compound  case  functional  remark  result
InGaZnO₄ (amorphous, low density, 4.75 g/cm³)  In atom (neighbours O at 2.08, 2.08, 2.13, 2.15 and 2.52 Å; nearest metal Ga at 3.14 Å; 2.33 Å from the defect) at an O vacancy (charge +1; the missing O was bonded to 2 In and 1 Ga; nearest metals Ga at 1.7 Å, In at 2.3 Å, In at 2.3 Å, Ga at 3.3 Å and Zn at 3.3 Å)  LAK on r²SCAN geometries  not checked against measurements; a learned potential made the glass; the isotropic part lacks core polarization; this form is never the stable one in HSE06  A_iso(¹¹⁵In) 299 MHz; smallest-magnitude eigenvalue of the In-115 hyperfine matrix 293 MHz; ¹¹⁵In HFCC (intermediate-magnitude principal component) 295 MHz; principal value of A(¹¹⁵In) with the largest magnitude 310 MHz
amorphous SiO2 with 4.1 OH per nm²  reaction O-[C4H12NSi]* + MoF6 → O-MoF5* + [C4H12NSi]F at a full inhibitor layer of bis(dimethylamino)dimethylsilane (bound by SiMe2(NMe2)2 + H* → SiC4H12N* + C2H7N; 2.1 per nm²), 1.45 nm² cell, gas at 10 Pa  transition-state theory on rev-vdW-DF2//r²SCAN+rVV10  not checked against measurements; one patch of a glass that a learned potential made; the slab has a lower form; with estimated vibrations  log10(k/s⁻¹) from the adsorbed state at 400 °C -5.0
7.6 HCl/nm² adsorbed on hydroxylated monoclinic HfO₂(001) with an initial bridging-OH coverage of 7.6 nm⁻²  cell area 1.05 nm²  r²SCAN+rVV10  -  Q_Bader (mean, before modification) of surface Hf that ends up bonded to 1 added Cl 2.69 e; Q_Bader (mean, after modification) of surface Hf bonded to 1 added Cl 2.72 e; starting mean length of the surviving Hf–O back bonds at surface Hf to which 1 added Cl will be bonded 2.093 angstrom; mean bond distance from surface Hf carrying 1 added Cl to its back-bonded O neighbors, intact bonds, after modification 2.127 angstrom